{"compound": "PbSnGe3Si3", "space_group": "Pm", "system": "ε_biax = +0.8% in the (001) plane", "method": "SevenNet-0 (machine-learned potential)", "remark": "without LO-TO splitting", "ω_max(Γ) [cm^-1]": 336}